[PBEsol on r2SCAN geometries] Hf (hafnium) (P6_3/mmc, #194), Si_i diffusion (remark: the same calculation in r2SCAN missed its lab check): height of the highest saddle point above the substitutional configuration of the diffusing atom = 2.52 eV